We ran DFT-r2SCAN on a (310)-oriented surface of Fe-Co-Ga compound Fe8Co2Ga (C2/m, #12) and found that its surface energy is 2.52 J/m2.